Q: What does DFT-PBE give for rhombohedral IGZO [R3m, no. 160] (-0.5% uniaxial strain along [11-20]) (remark: doubtful)?
A: The hole mass (harmonic mean over directions) is 0.984 m_e.

Task: estimate the MS2 result for ceria (CeO2) [Fm-3m].
Answer: hole mass (harmonic mean over directions) 1.371 m_e

Q: What does rVV10 give for hexagonal aluminum nitride [P6₃/mmc, no. 194]?
A: The hole mass (harmonic mean over directions) is 1.984 m_e.

Q: What does DFT-PBE give for RbLiTa2O6 [Amm2]?
A: The hole mass (harmonic mean over directions) is 1.681 m_e.

Task: estimate the DFT-PBE result for high tridymite (silica) (+1.6% biaxial strain in the (10-10) plane, other dimensions held) (remark: doubtful).
Answer: hole mass (harmonic mean over directions) 1.516 m_e

Q: What does DFT-r2SCAN give for tetragonal InSc₅Al₂N₈ [I-4m2, no. 119]?
A: The hole mass (harmonic mean over directions) is 2.269 m_e.

Task: estimate the DFT-PBE result for BaSrZrSnO6 [Pmmm] (remark: doubtful).
Answer: hole mass (harmonic mean over directions) 1.158 m_e

Q: What does vdW-DF-C09 give for trigonal MgZn₂O₃ [P3m1, no. 156] (+3% biaxial strain in the (0001) plane, other dimensions held)?
A: The hole mass (harmonic mean over directions) is 0.791 m_e.

Task: estimate the DFT-PBEsol result for tetragonal HfTiSnSiO₈ [I-4m2, no. 119].
Answer: hole mass (harmonic mean over directions) 1.443 m_e

Task: estimate the rev-vdW-DF2 result for trigonal Ge₂As₂Te₅ [P-3m1, no. 164] (at 0.5 GPa) (remark: doubtful: the gap is so narrow that the bands may be inverted).
Answer: hole mass (harmonic mean over directions) 0.052 m_e

Task: estimate the DFT-PBEsol result for rhombohedral LaSbSc₂O₆ [R32, no. 155] (at 8 GPa).
Answer: hole mass (harmonic mean over directions) 1.188 m_e

Q: What does DFT-r2SCAN give for orthorhombic HfZrTi₂O₈ [C222, no. 21] (+2% biaxial strain in the (100) plane, other dimensions held) (remark: doubtful)?
A: The hole mass (harmonic mean over directions) is 3.028 m_e.

Q: What does optB86b-vdW give for MgScGaO4 [R3m] (remark: doubtful)?
A: The hole mass (harmonic mean over directions) is 1.484 m_e.

Task: estimate the LAK result for orthorhombic KLaTi₂O₆ [Amm2, no. 38].
Answer: hole mass (harmonic mean over directions) 1.281 m_e

Task: estimate the DFT-PBE result for phenacite-type germanium nitride (+3% biaxial strain in the (0001) plane) (remark: doubtful).
Answer: hole mass (harmonic mean over directions) 2.495 m_e

Q: What does WC give for tetragonal RbAgO [I4/mmm, no. 139] (-1% biaxial strain in the (100) plane) (remark: doubtful)?
A: The hole mass (harmonic mean over directions) is 3.810 m_e.

Task: estimate the DFT-PBEsol result for monoclinic Ga₂Al₂P₃As [Pm, no. 6] (+2.4% biaxial strain in the (100) plane).
Answer: hole mass (harmonic mean over directions) 0.236 m_e, energy relative to the unstrained cell 12.98 meV/atom and mean in-plane stress, positive in tension 4.073 GPa

Task: estimate the vdW-DF result for trigonal Bi₂YScO₆ [P3m1, no. 156].
Answer: hole mass (harmonic mean over directions) 0.575 m_e

Task: estimate the DFT-PBE result for orthorhombic InAlPAs [Pmm2, no. 25] (+2% uniaxial strain along [100], other dimensions held).
Answer: hole mass (harmonic mean over directions) 0.179 m_e

Q: What does DFT-PBE give for tetragonal Ba₂SrTi₃O₉ [P4mm, no. 99] (-2.4% biaxial strain in the (001) plane, other dimensions held)?
A: The hole mass (harmonic mean over directions) is 1.550 m_e and the mean in-plane stress, positive in tension is -10.53 GPa.

Q: What does optB88-vdW give for trigonal TiSi₃O₈ [P3m1, no. 156] (+4.5% biaxial strain in the (10-10) plane)?
A: The hole mass (harmonic mean over directions) is 1.399 m_e.

Task: estimate the DFT-PBEsol result for tetragonal Rb₄HCl₃ [I4/mmm, no. 139].
Answer: hole mass (harmonic mean over directions) 2.379 m_e and energy relative to the P4/mmm order -0.011 meV/atom

Task: estimate the GLLB-SC result for tetragonal PbTiO3 [P4mm] (at 4 GPa).
Answer: hole mass (harmonic mean over directions) 0.570 m_e

Task: estimate the DFT (LDA) result for hexagonal MoWS₂Se₂ [P-6m2, no. 187] (-0.75% biaxial strain in the (0001) plane).
Answer: hole mass (harmonic mean over directions) 0.746 m_e

Task: estimate the GLLB-SC result for AgAuF4 [I4/mcm].
Answer: hole mass (harmonic mean over directions) 2.350 m_e

Q: What does DFT-PBEsol give for tetragonal LaYLu₂O₆ [P4/mmm, no. 123]?
A: The hole mass (harmonic mean over directions) is 0.792 m_e.

Q: What does DFT-r2SCAN give for rhombohedral CuSbTeSe [R3m, no. 160] (remark: doubtful: the gap is so narrow that the bands may be inverted)?
A: The hole mass (harmonic mean over directions) is 0.206 m_e.

Q: What does DFT-PBE give for ReO3-type tungsten(VI) oxide (+1.5% biaxial strain in the (110) plane, other dimensions held) (remark: doubtful)?
A: The hole mass (harmonic mean over directions) is 1.879 m_e.

Q: What does PBEsol+D3 give for alpha-beryllium chloride?
A: The hole mass (harmonic mean over directions) is 3.038 m_e.

Q: What does DFT-PBEsol give for tetragonal CdZnCl₄ [I-4, no. 82] (-1.5% biaxial strain in the (100) plane, other dimensions held)?
A: The hole mass (harmonic mean over directions) is 1.111 m_e.

Task: estimate the DFT-PBEsol result for cubic perovskite barium zirconate (remark: doubtful).
Answer: hole mass (harmonic mean over directions) 1.204 m_e

Q: What does DFT-PBE give for CdMgSn2O6 [R3] (-1.2% biaxial strain in the (11-20) plane)?
A: The hole mass (harmonic mean over directions) is 2.291 m_e, the energy relative to the unstrained cell is 2.523 meV/atom and the mean in-plane stress, positive in tension is -2.730 GPa.